First-principles data

orthorhombic NbGeTe$_4$ (space group Cmc2$_1$), ultrathin sheet, 1 layer by DFT (LDA) -> theoretical energy band gap 0.0 eV
orthorhombic Cu$_2$ZnO$_3$ (space group Pmmn), (100) face, 3.9 Å film by vdW-DF3-opt2 -> theoretical energy band gap 0.2 eV
hexagonal UOs$_2$ (space group P6$_3$/mmc) by DFT-HSE06 -> theoretical energy band gap 0.0 eV
rhombohedral Ba$_2$IrAl (space group R3m) by DFT-r2SCAN -> theoretical energy band gap 0.0 eV
Mg$_3$RhCu$_2$, (110) surface slab, about 9 Å thick, with In for the outermost Mg by HSEsol -> theoretical energy band gap 0.0 eV
monoclinic CuZrF$_6$ (space group C2/m), (001) face, 12.4 Å film by DFT-HSE06 -> theoretical energy band gap 4.4 eV
tetragonal Fe$_8$Ni (space group I4/mmm) by DFT-r2SCAN -> theoretical energy band gap 0.0 eV
hexagonal InAl$_2$C (space group P6$_3$/mmc), (10$\bar{1}$0) face, 8.1 Å film by DFT-PBEsol -> theoretical energy band gap 0.0 eV
monoclinic NbW$_2$Mo$_8$ (space group C2/m), (100) face, 11.2 Å film by DFT-PBEsol -> theoretical energy band gap 0.0 eV
TiCrN (space group P4/nmm), (100) surface, 7.3 Å film by MS1 (remark: doubtful) -> theoretical energy band gap 0.0 eV
PbHg4Se5 (space group Imm2), (100) surface, 6.6 Å film by DFT (LDA) -> theoretical energy band gap 1.0 eV
trigonal Sr$_2$CN$_2$F$_2$ (space group P$\bar{3}$m1), (11$\bar{2}$0) face, 6.0 Å film by DFT-PBEsol -> theoretical energy band gap 2.7 eV
orthorhombic WSi$_2$C$_3$ (space group Imm2) by HISS -> theoretical energy band gap 0.0 eV
triclinic Si$_2$Sb$_2$TeS$_5$ (space group P1) by PBEsol+D3(BJ) -> theoretical energy band gap 0.8 eV
orthorhombic Ti$_3$AuAl$_2$ (space group Cmmm), (010) face, 17.6 Å film by DFT-HSE06 -> theoretical energy band gap 0.0 eV
tetragonal AuO (space group I4$_1$/a), (110) face, 9.6 Å film by DFT-HSE06 -> theoretical energy band gap 0.4 eV